Task: estimate the r2SCAN result for In2SnTe5 (space group P1, no. 1).
Answer: m_e* 0.58 m₀

Task: estimate the r2SCAN result for CsIrSe2 (space group R3m, no. 160).
Answer: m_e* 0.41 m₀

Task: estimate the MACE-MPA-0 (machine-learned potential) result for BaLaNO (space group R3m).
Answer: average volume per atom 20.0 Å³/atom

Q: What does r2SCAN give for ScSb2S4Br (space group C2/m)?
A: The a-axis lattice constant is 12.75 angstrom, the lattice constant b is 3.756 angstrom, the cell length c is 9.463 angstrom, the ρ is 4.158 g/cc, the mean distance to the closest neighbouring atom is 2.655 angstrom and the angle between the a and c axes of the conventional cell is 118.9 °.